{"compound": "a 5-layer stack of WSe2 in AbA CaC AbA BcB CbC stacking", "system": "sites lettered from the bottom, anions in capitals", "method": "r2SCAN+rVV10", "vdW gap d_vdW between layers 1 and 2 from the bottom (atomic plane to atomic plane) [Å]": 3.280, "vdW gap d_vdW between layers 2 and 3 from the bottom (atomic plane to atomic plane) [Å]": 3.272, "vdW gap d_vdW between layers 3 and 4 from the bottom (atomic plane to atomic plane) [Å]": 3.271, "vdW gap d_vdW between layers 4 and 5 from the bottom (atomic plane to atomic plane) [Å]": 3.265}
{"compound": "bare, unpassivated NiSi(010) (space group No. 62, Pnma setting, b shortest)", "system": "Al atom (bonded to 3 C, and to 2 Ni of the surface) of intact adsorbed AlMe3, θ = 0.89 nm⁻²", "method": "r2SCAN+rVV10", "remark": "the thin slab distorts; the surface is metastable, as it has a lower form; at best metastable, as a reacted form is lower", "smallest bonded Al–C distance [Å]": 1.95, "longest Al–C bond [Å]": 2.14, "adsorbate–surface Al–Ni bond length [Å]": 2.40, "height above the topmost non-hydrogen atom of the adsorbate-free surface [Å]": 2.1}
{"compound": "free-standing HfO2 slab (parent phase: monoclinic P21/c, orientation: (110), cation layers: 8)", "system": "O adatoms bound as peroxide, 3 per 38 Å² on each surface", "method": "r2SCAN+rVV10", "remark": "not checked against measurements", "specific surface energy (mean of both faces, relative to the crystal and free O2 at 0 K) [J/m^2]": 2.45, "relative energy (references: bulk monoclinic P21/c and free O2, 0 K) [meV per cation]": 725.1, "energy of the peroxide-bearing film minus that of the bare film and the O2 consumed, per added O [eV]": 0.436, "magnitude of the vacuum-level offset between the two faces [eV]": 0.01, "IE shift vs. bare film (from bulk Ev, avg. of both faces) [eV]": 1.80}
{"compound": "vacant O site near the interface of the Hf0.5Zr0.5O2/SiO2 stack on the (001) face of Si", "system": "4.7 Å into the amorphous Hf0.5Zr0.5O2 from interface 3, the second interface of SiO2 with Hf0.5Zr0.5O2, at a site bonded to 2 Hf + 1 Zr", "method": "HSE", "remark": "one site in one model; a metastable level; the glass itself may hold the carrier; includes a wider rearrangement of the stack; not converged with the cell's size; this method missed its lab check", "energy of the +1/0 charge transition level above the valence-band maximum of silicon [eV]": 0.63, "distance of the (+1/0) trap level below EC of Si [eV]": 0.50, "thermodynamic charge-state transition energy (+1/0) measured from the valence band top of amorphous Hf0.5Zr0.5O2 [eV]": 3.85, "trap depth below the conduction band of amorphous Hf0.5Zr0.5O2, +1/0 transition [eV]": 1.46, "thermodynamic charge-state transition energy (+1/0) measured from the valence band top of amorphous SiO2 [eV]": 4.49, "trap depth below the conduction band of amorphous SiO2, +1/0 transition [eV]": 2.99}